Calculated properties

B substituting for Zn in zinc-blende ZnS (space group F-43m) (1 in 27) was studied in r2SCAN+D3(BJ)-ATM (remark: doubtful), where its total spin magnetic moment of the cell equals 0.250 Bohr magnetons and its maximum local spin moment equals 0.042 Bohr magnetons.

Within optPBE-vdW, a Fe atom occupying a Se lattice site (FeSe) (site 1 of 2) in ε-InSe (6.25% Fe-doped) is found to have a total spin magnetic moment of the cell of 2 Bohr magnetons and a maximum local spin moment of 2.575 Bohr magnetons.

A N atom occupying an O lattice site (NO) (4-fold site) in BaSrSe₂O₈ (space group R3̄) (3.12% N-doped) was studied in DFT-r2SCAN, where its total spin magnetic moment of the cell equals 1 Bohr magnetons and its maximum local spin moment equals 0.624 Bohr magnetons.

Within HLE16, Rh substituting for Ru in NaRuF6 (space group R-3) (1 in 4) is found to have a total spin magnetic moment of the cell of 11 Bohr magnetons and a maximum local spin moment of 2.286 Bohr magnetons.

Within DFT (LDA), a Nb atom occupying a Ge lattice site (NbGe) in MgGeP₂ (space group I4̄2d) (1/8 substitution) is found to have a total spin magnetic moment of the cell of 0.988 Bohr magnetons and a maximum local spin moment of 0.589 Bohr magnetons.

A Ti atom occupying a vanadium lattice site (Ti_V) in Ca₂VO₃ (space group C2/m) (1/8 substitution) was studied in DFT-r2SCAN, where its total spin magnetic moment of the cell equals 1 Bohr magnetons and its maximum local spin moment equals 2.315 Bohr magnetons.

Within DFT-PBEsol, a Bi atom occupying a Mg lattice site (BiMg) (site 1 of 3) in Mg₃CdZn₂S₆ (space group Cm) (1/9 substitution) is found to have a total spin magnetic moment of the cell of 1 Bohr magnetons and a maximum local spin moment of 0.263 Bohr magnetons.

Ti substituting for Mo in wolframite-type MgMoO4 (space group P2/c) (1 in 4) was studied in r2SCAN+D3(BJ)-ATM, where its total spin magnetic moment of the cell equals 2 Bohr magnetons and its maximum local spin moment equals 0.766 Bohr magnetons.

Within r2SCAN+rVV10, a N atom occupying an O lattice site (NO) in Ba₂IrO₄ (space group P4/mmm) (1/16 substitution) (remark: not the ground state) is found to have a total spin magnetic moment of the cell of 9 Bohr magnetons and a maximum local spin moment of 1.337 Bohr magnetons.

A neutral P monovacancy (VP) in CaTiP₂O₈ (space group C2/m) (36-atom supercell) was studied in DFT-r2SCAN, where its total spin magnetic moment of the cell equals 1 Bohr magnetons and its maximum local spin moment equals 0.309 Bohr magnetons.

A neutral O monovacancy (VO) (next to 2 Ga and 1 Sb) in MnGa₂SbO₈ (space group Cmmm) (24-atom supercell) was studied in HSE03, where its total spin magnetic moment of the cell equals 6 Bohr magnetons and its maximum local spin moment equals 2.754 Bohr magnetons.

Within N12, a Te atom occupying a Br lattice site (TeBr) in BaHOBr (space group Pnma) (1/8 substitution) is found to have a total spin magnetic moment of the cell of 1.002 Bohr magnetons and a maximum local spin moment of 0.382 Bohr magnetons.

A Cl atom occupying a Ge lattice site (ClGe) in B20 RuGe (space group P2₁3) (1/16 substitution) was studied in DFT-PBEsol (remark: doubtful), where its total spin magnetic moment of the cell equals 0.350 Bohr magnetons and its maximum local spin moment equals 0.037 Bohr magnetons.

A neutral Cl monovacancy (VCl) in MnN₄H₈Cl₂ (space group C2/m) (45-atom supercell) was studied in DFT (LDA), where its total spin magnetic moment of the cell equals 14 Bohr magnetons and its maximum local spin moment equals 4.274 Bohr magnetons.

A Pt atom occupying a Cu lattice site (PtCu) in chalcopyrite CuAlS₂ (1/8 substitution) was studied in SCAN+rVV10, where its total spin magnetic moment of the cell equals 1 Bohr magnetons and its maximum local spin moment equals 0.444 Bohr magnetons.

Within N12, a Zr atom occupying a Ti lattice site (Zr_Ti) in TiVO₃ (space group R3̄) (1/8 substitution) is found to have a total spin magnetic moment of the cell of 0.000 Bohr magnetons and a maximum local spin moment of 1.969 Bohr magnetons.

Within DFT-r2SCAN, Ru substituting for Bi in Bi2O2Se (space group I4/mmm) (10% Ru) is found to have a total spin magnetic moment of the cell of 1 Bohr magnetons and a maximum local spin moment of 0.980 Bohr magnetons.

Within DFT-r2SCAN, a neutral Al monovacancy (VAl) in BaAl₂O₄ (space group Ama2) (42-atom supercell) is found to have a total spin magnetic moment of the cell of 3 Bohr magnetons and a maximum local spin moment of 0.663 Bohr magnetons.

A Fe atom occupying a Cu lattice site (FeCu) in delafossite CuAlO₂ (space group R3̄m) (25% Fe-doped) was studied in DFT-r2SCAN, where its total spin magnetic moment of the cell equals 3 Bohr magnetons and its maximum local spin moment equals 2.792 Bohr magnetons.

Within MS-PBEl, a Nb atom occupying a Zn lattice site (NbZn) in stannite-type Cu₂ZnSiTe₄ (1/4 substitution) is found to have a total spin magnetic moment of the cell of 0.940 Bohr magnetons and a maximum local spin moment of 0.743 Bohr magnetons.

Within PBEsol+SOC, a Re atom occupying a Si lattice site (ReSi) in HfSiO₄ (space group I4₁/amd) (25% Re-doped) is found to have a total spin magnetic moment of the cell of 2.974 Bohr magnetons, a maximum local spin moment of 2.096 Bohr magnetons and a maximum absolute m_orb over all atomic sites of 0.114 Bohr magnetons.

Within DFT (LDA), a Bi atom occupying a Sn lattice site (BiSn) in Rb₂Sn₂O₃ (space group R3̄m) (25% Bi-doped) (remark: doubtful) is found to have a total spin magnetic moment of the cell of 0.000 Bohr magnetons and a maximum local spin moment of 0.000 Bohr magnetons.

Within DFT-r2SCAN, a Ru atom occupying a Nb lattice site (RuNb) in LaNbO₄ (space group I4₁/a) (1/8 substitution) is found to have a total spin magnetic moment of the cell of 1 Bohr magnetons and a maximum local spin moment of 0.518 Bohr magnetons.

Within DFT-r2SCAN, a neutral native I interstitial (Iᵢ) in RbFeO₆I (space group P312) (27-atom supercell) is found to have a total spin magnetic moment of the cell of 7 Bohr magnetons and a maximum local spin moment of 1.745 Bohr magnetons.